DFT results

r2SCAN + harmonic transition-state theory predicts that an O vacancy near the interface of amorphous Al2O3 on amorphous SiO2 (0.5 Å into the amorphous SiO2 from interface 1, total charge +2, reaction: H in the O vacancy + H on a nearby anion → the vacancy + H2) (remark: one path at one site in one model; an end point may not be fully relaxed; only H's modes are counted; no tunnelling; not checked against measurements) has a H/D KIE for the forward step at 125 °C of 4.3 and a H/D KIE for the forward step at 400 °C of 2.5. r2SCAN+rVV10 + harmonic transition-state theory predicts that an O vacancy near the interface of amorphous SiO₂ on single-layer MoS₂ (2.5 Å into the amorphous SiO2 from interface 1, total charge 0, reaction: Si-Si + HCl → Si-Cl + H-Si) (remark: one path at one site in one model; only H's modes are counted; no tunnelling; not checked against measurements) has a H/D KIE for the forward step at 125 °C of 2.4, a H/D KIE for the forward step at 400 °C of 1.9, a factor by which the reverse reaction is faster with hydrogen than with deuterium at 125 °C of 2.6 and a factor by which the reverse reaction is faster with hydrogen than with deuterium at 400 °C of 1.9. r2SCAN + harmonic transition-state theory gives a Si dangling bond (backed by three Si, a centre of the Pb family) near the interface of model 3 of the SiO₂/Si(001) interface (0.9 Å into the Si from interface 1, total charge 0, reaction: Si-H + H2O → Si-OH + H2) (remark: one path at one site in one model; the reactants have a lower arrangement; only H's modes are counted; no tunnelling; not checked against measurements) a H/D KIE for the forward step at 125 °C of 4.7 and a H/D KIE for the forward step at 400 °C of 2.7. r2SCAN + harmonic transition-state theory gives an unsaturated As bond with As, Ga and In back-bonds, one each, near the interface of Al₂O₃ on As-terminated In₀.₅Ga₀.₅As(001) (1.3 Å into the In0.5Ga0.5As from interface 1, the upper As-terminated (001) face of In0.5Ga0.5As against Al2O3, total charge 0, reaction: As-H → bare As + H on a nearby anion) (remark: one path at one site in one model; only H's modes are counted; no tunnelling; not checked against measurements) a H/D KIE for the forward step at 125 °C of 2.1 and a H/D KIE for the forward step at 400 °C of 1.7. r2SCAN+rVV10 + harmonic transition-state theory gives an O dangling bond (backed by one Al and one H) near the interface of amorphous Al2O3 on monolayer WSe2 (0.9 Å into the amorphous Al2O3 from interface 2, total charge 0, reaction: O-H → bare O + H on a nearby anion) (remark: one path at one site in one model; only H's modes are counted; no tunnelling; not checked against measurements) a H/D KIE for the forward step at 125 °C of 3.0 and a H/D KIE for the forward step at 400 °C of 2.0. r2SCAN + harmonic transition-state theory predicts that a Si dangling bond (backed by two Si and one Ge, a centre of the Pb family) near the interface of SiO₂ on Si₀.₅Ge₀.₅(001) pseudomorphic to Si (0.9 Å into the Si0.5Ge0.5 from interface 1, total charge 0, reaction: Si-H → H in one of that atom's back bonds) (remark: one path at one site in one model; only H's modes are counted, with one too many at the saddle; no tunnelling; the same calculation in HSE06 missed its lab check) has a H/D KIE for the forward step at 125 °C of 1.0 and a H/D KIE for the forward step at 400 °C of 1.0. r2SCAN + harmonic transition-state theory predicts that an O vacancy near the interface of Al-doped HfO2/SiO2 on Si(001) (0.2 Å into the amorphous HfO2 from interface 3, the second interface of SiO2 with HfO2, total charge +1, reaction: H in the O vacancy → the vacancy + H on a nearby anion) (remark: one path at one site in one model; an end point may not be fully relaxed; only H's modes are counted; no tunnelling; not checked against measurements) has a H/D KIE for the forward step at 125 °C of 2.2 and a H/D KIE for the forward step at 400 °C of 1.7. r2SCAN + harmonic transition-state theory predicts that regular Si-O bonding site near the all-amorphous interface of La₂O₃ on SiO₂ (2.7 Å into the amorphous SiO2 from interface 1, total charge 0, reaction: Si-O + HCl → Si-Cl + H-O) (remark: one path at one site in one model; only H's modes are counted; no tunnelling; not checked against measurements) has a H/D KIE for the forward step at 125 °C of 1.9, a H/D KIE for the forward step at 400 °C of 1.7, a factor by which the reverse reaction is faster with hydrogen than with deuterium at 125 °C of 3.2 and a factor by which the reverse reaction is faster with hydrogen than with deuterium at 400 °C of 2.2. r2SCAN + harmonic transition-state theory predicts that C_2O≡Si• near the interface of SiO₂ on 3C-SiC(001) (0.8 Å into the 3C-SiC from interface 1, total charge 0, reaction: Si• + HF → Si-F + H) (remark: one path at one site in one model; the released atom ends up bonded, not free; only H's modes are counted, with one too many at the saddle; no tunnelling; not checked against measurements) has a H/D KIE for the forward step at 125 °C of 2.1 and a H/D KIE for the forward step at 400 °C of 1.5. r2SCAN + harmonic transition-state theory predicts that oxygen vacancy near the Al₂O₃/Al₀.₂₅Ga₀.₇₅N(0001) interface (4.7 Å into the amorphous Al2O3 from interface 2, the N face, (000-1), of Al0.25Ga0.75N against Al2O3, total charge +1, reaction: H in the O vacancy → the vacancy + H on a nearby anion) (remark: one path at one site in one model; only H's modes are counted; no tunnelling; not checked against measurements) has a H/D KIE for the forward step at 125 °C of 1.4, a H/D KIE for the forward step at 400 °C of 1.4, a factor by which the reverse reaction is faster with hydrogen than with deuterium at 125 °C of 3.8 and a factor by which the reverse reaction is faster with hydrogen than with deuterium at 400 °C of 2.3.